First-principles data

Calculations on tetragonal ScFe2CaN3 [P42/mmc] with DFT-r2SCAN yield a largest atomic moment of 2.72 μB, a magnetisation of 0.00 T and a lead of parallel spins over the best other order of -364.7 meV per magnetic atom.